Simulation summary

bilayer of a-Al2O3 on top of a-InGa3Zn2O8, In atom (bonded to 6 O at 2.09 to 2.38 Å; 6.5 Å into the amorphous InGa3Zn2O8 from the interface) in a stack
functional: PBEsol ΔSCF on HSE06 geometries
remark: atoms' shifts narrowly missed their lab check; one small model of the interface
In 3d CLS vs. mean BE inside a-InGa3Zn2O8: 0.31 eV
initial-state contribution to the In 3d core-level shift relative to the mean line inside the amorphous InGa3Zn2O8: 0.32 eV
final-state part of the In 3d CLS (vs. a-InGa3Zn2O8 interior mean): -0.01 eV

fragmentation of surface-bound MoO2(HBr)(NH2) into surface-bound MoO2(NH2) and HBr on the (001) face of beta-Mo2N terminated by molybdenum and nitrogen
functional: harmonic transition-state theory on optB88-vdW//rev-vdW-DF2
remark: the same calculation in rev-vdW-DF2 missed its lab check on barriers; only an estimate, as no saddle converged; further bonds break past the saddle
lg(k_fwd/s⁻¹) at 200 °C: 10.9
lg(k_fwd/s⁻¹) at 300 °C: 11.2
lg(k_fwd/s⁻¹) at 400 °C: 11.5
log10(k_rev/s⁻¹) at 300 °C, per site at unit coverages: 10.5

amorphous Si3N4 (NH2: 4.3 nm⁻², NH: 4.3 nm⁻²), C atom (bonded to 3 H and In; one of 3 alike) of intact adsorbed InMe3, surface coverage 0.86 nm⁻²
functional: PBEsol ΔSCF on r2SCAN+rVV10 geometries
remark: not checked against measurements; one small patch, and a learned potential made the glass; the surface is metastable, as it has a lower form; at best metastable, as a reacted form is lower
C 1s core-electron binding energy shift (ΔCEBE) from C attached to 3 H and one In in gaseous Me3In: -2.05 eV

pristine Mo(110), C atom (in CH3; bonded to 3 H, and to 3 Mo of the surface) of the adsorbed product of the step NMe2* → NMe* + CH3* (earlier: NMe2 is adsorbed alone), surface coverage 0.89 nm⁻²
functional: RPBE ΔSCF on r2SCAN+rVV10 geometries
remark: its lab check passed, but had no case like this; the product may have lower forms
C 1s binding energy (referenced to the Fermi level, calibrated to one measured line): 284.31 eV

amorphous In-Ga-Zn-O (In:Ga:Zn = 2:2:1), O atom (neighbours Ga at 1.84 Å (which has 4 O), Ga at 1.87 Å (4 O), Ga at 1.88 Å (4 O); 2.75 Å from the defect) at interstitial H (charge -1; as H on metal; nearest metals Ga at 1.8 Å, Zn at 1.9 Å, In at 2.0 Å, Ga at 3.3 Å and Zn at 3.7 Å)
functional: r2SCAN ΔSCF
remark: not checked against measurements; a learned potential made the glass; usually not the lowest form at this charge; without the cell's charged background, about 0.2 eV higher per unit of positive charge
O 1s BE shift vs. mean O BE of the defect-free film: 0.81 eV

S_i at the asymmetric 70° GB (10 -6 -4 1)/(8 -6 -2 -9), hcp Ru, MLFF-screened site, rank 1 out of 76 counting from the most stable, areal solute concentration 0.99 atoms/nm²
functional: RPBE
remark: not checked against measurements
solute energy relative to that at its most favourable site in bulk Ru (negative values indicate a segregation tendency): -2.80 eV

Ru_Si at the (110) twin boundary of MnP-type NiSi, one solute per 0.68 nm² of boundary area
functional: DFT-r2SCAN
remark: not checked against measurements; a lower, rearranged form isn't counted; the fracture surfaces are metastable
Rice-Wang change in work of separation per solute atom, solute left in its as-cleaved position (negative if embrittling): -0.48 eV
change in work of separation per area, solute retained at the site exposed by cleavage: -0.11 J m⁻²
as-cleaved fracture-surface segregation energy relative to substitutional solute in bulk NiSi (negative = attractive): -1.68 eV

bare wurtzite ZnO(10-10), ordered monolayer of the thiol C12H26S (R-SH → RS* + H*, R = dodecyl, H* on a surface anion), 2.98 molecules per nm², 1 per cell
functional: BEEF-vdW on rev-vdW-DF2 geometries
remark: not checked against measurements
energy of reaction per attached molecule starting from the unfunctionalised substrate and the gas (negative if downhill): -2.44 eV

amorphous In-Ga-Zn oxide (In:Ga:Zn = 2:3:1), Ga atom (neighbours O at 1.82, 1.84, 1.86 and 1.89 Å; nearest metal Zn at 2.87 Å; 2.94 Å from the defect) at interstitial H (charge +1; as a hydroxyl; nearest metals Ga at 2.4 Å, Ga at 2.7 Å, In at 2.7 Å, Zn at 2.8 Å and Ga at 2.9 Å)
functional: LAK ΔSCF on r2SCAN geometries
remark: not checked against measurements; a learned potential made the glass; without the cell's charged background, about 0.2 eV higher per unit of positive charge
Ga 2p BE shift vs. mean Ga BE of the defect-free film: -0.09 eV

gas-phase ion-pair formation e⁻ + Hf(iPr)(OMe)3 → Hf(OMe)3⁺ + iPr⁻ + e⁻
functional: r2SCAN-D4//ωB97X-D3(BJ)
remark: not checked against measurements
thermodynamic threshold (T = 0 K): 9.10 eV

gas-phase dissociative ionization e⁻ + P(OEt) → P⁺ + OEt + 2 e⁻
functional: PBE0-D3(BJ)//ωB97X-D3(BJ)
remark: not checked against measurements; a structure keeps a stray imaginary mode
thermodynamic threshold (T = 0 K): 13.73 eV

wz-Al0.75Sc0.25N with a cation-site Ga concentration of 16.7%, (0001) film, biaxial strain ε = -1%, one quasi-random cation arrangement in an Al28Sc12Ga8N48 cell
functional: r2SCAN+rVV10
remark: this method missed its lab check
thickness coupling coefficient kt²: 9.4 %